Simulation summary

We ran SCAN on hexagonal intermetallic LaY (P-6m2) ((0001)-plane biaxial strain: +3.6%, cell clamped out of plane) and found that its density of electronic states g(E) within roughly 0.2 eV on either side of the Fermi level is 1.969 states/eV per atom, its average electron speed at the Fermi level is 2.694 10⁵ m/s and its average of the two in-plane principal stresses (tension taken as positive) is 2.269 GPa.